Computed values

When PdSe2 (space group Pa-3) is calculated with GGA-PBEsol, the density of states within about 0.4 eV of the Fermi level is 0.560 states/eV per atom.

We ran GGA-PBE on a (11-20)-oriented Ga5As2Sb3 surface (space group R3m) (4.3 Å thick film) and found that its theoretical band gap is 1.1 eV.

We ran HSE06@PBE on a (010)-oriented SiO2 surface (space group Cc) (4.4 Å thick film) and found that its ionization energy is 9.7 eV. When SiO2 (amorphous) is measured, the ionisation energy is 9.4 eV.

We ran GGA-PBE on the (10-10) surface of InSn (space group P63/mmc) (12.0 Å film) and found that its density of states within about 0.2 eV of the Fermi level is 0.575 states/eV per atom.